First-principles data

crystal, system, theory, remark, E_ads of the reactant (negative if bound) [eV], E_rxn (product minus isolated reactants) [eV]
α-quartz SiO2(10-10) surface with 7.6 vicinal Si-OH groups per nm², "etch step (*O)3SiF + HF(g) → (*O)2SiF2 + *OH (HF breaking the Si-O back bond, with a neighbouring group of the surface as the proton's relay), simulation cell of 1.31 nm²", HSE06-D3(BJ)//r2SCAN+rVV10 with a ωB97M-V cluster correction, not checked against measurements, -0.65, -0.33